{"compound": "clean Si(001)-2×1 with rebonded SB steps", "system": "reaction SiH2Cl2(g) → SiHCl2* + H* (dissociative adsorption) at two neighbouring rebonded atoms at a step's foot (bare Si and bare Si), 4.73 nm² cell", "method": "r2SCAN+rVV10", "remark": "the steps were kept buckled, though a level form with spins is lower in some methods", "TS distance between the two Si atoms that become bonded [angstrom]": 3.04, "TS distance between the H and Si atoms that become bonded [angstrom]": 1.95, "TS bond length of the Si–H bond that is cleaved [angstrom]": 1.56, "lower bound on the magnitude of the imaginary frequency at the transition state [cm⁻¹]": 56}
{"compound": "Br⁺ fragment ion production via e⁻ + SiH2Br2 → SiH2Br + Br⁺ + 2e⁻ in the gas phase", "method": "PBE0-D3(BJ)//ωB97X-D3(BJ)", "remark": "not checked against measurements", "thermodynamic energy threshold E_thr at 0 K [eV]": 15.61}
{"compound": "slab model of the tetragonal HfO2 (101) surface (P42/nmc, free-standing, 6 cation layers)", "system": "indexed to lattice parameters 3.6, 3.6 and 5.2 Å, clean slab, each 45 Å² surface cell containing 1 O vacancy and 2 Nd on outermost-layer Hf sites", "method": "r2SCAN+rVV10", "remark": "not checked against measurements; the doped film is only metastable; the k-mesh can miss a band edge; 4f levels left out", "ionization potential (IP) at the face nearest the dopants [eV]": 6.85, "ionisation potential of the surface furthest from the dopants [eV]": 7.16, "surface electron affinity on the side of the slab closer to the dopants [eV]": 2.29, "depth of the conduction band minimum below the vacuum level of the far face [eV]": 2.60, "calculated band-gap energy (counting any surface states) [eV]": 4.56}
{"compound": "Σ3 (112)[1-10] STGB in fcc Al", "method": "GGA-PBEsol", "remark": "the same calculation in r2SCAN missed its lab check", "γGB [J m⁻²]": 0.426}
{"compound": "Ti5CuSb3", "space_group": "P63/mcm", "system": "r2SCAN structure", "method": "r2SCAN + spin-orbit coupling + Boltzmann transport with a constant mean free path", "remark": "not checked against measurements", "transverse orbital magnetoresistance Δρ/ρ at Bλ = 100 T nm (averaged over three axes) [%]": 3.5, "transverse orbital magnetoresistance Δρ/ρ at Bλ = 1000 T nm (averaged over three axes) [%]": 65, "longitudinal orbital MR (three-axis average, field × mean free path = 100 T nm) [%]": 1.2, "longitudinal orbital MR (three-axis average, field × mean free path = 1000 T nm) [%]": 18}
{"compound": "gas-phase formation of Al(NH2NH)(CH3)2 and HCl from Al(CH3)2Cl and N2H4 by protonolysis", "method": "ωB97X-D3(BJ)", "ΔrS(298 K, 1 bar) [J/(mol K)]": -24.4, "ZPE contribution to the enthalpy of reaction [kJ/mol]": -12.3}
{"compound": "amorphous TiO2 surface bearing 4.1 OH groups per nm²", "system": "reaction AcOH → OAc* + H* (by O-H scission; AcOH = acetic acid), 1.46 nm² periodic slab model", "method": "r2SCAN+rVV10", "remark": "not checked against measurements; one patch of a glass that a learned potential made", "energy change of reaction from isolated reactants to adsorbed products [eV]": -1.32}
{"compound": "the gas-phase dissociation SiH3(CF3) → SiH3 + CF3", "method": "B2GP-PLYP-D3(BJ)//ωB97X-D3(BJ)", "remark": "not checked against measurements", "ΔE_diss(0 K) [eV]": 3.55}